Calculated properties

Al3As4B3Sb2 [P3m1, trigonal], Te(As) center (site 2 of 4), 1 in 12; LDA (remark: doubtful); net spin moment of the cell: 0.064 μB; largest spin moment on one atom: 0.013 μB
(110) NbRu3TaTi surface [P4mm, tetragonal], 8.6 Å film; PBEsol; work function: 4.72 eV